{"compound": "corundum (aluminium oxide)", "system": "O-site vacancy adjacent to a F-for-O substitution, charge -1, atom: Al with 3 O at 1.96 to 2.12 Å and 1 Al at 2.46 Å, 1.2 Å from the defect", "method": "HSE06 ΔSCF on r²SCAN geometries", "remark": "such values missed their lab check, which had only other elements", "binding-energy shift of the Al 2p photoemission peak from its position in the defect-free material [eV]": -2.65}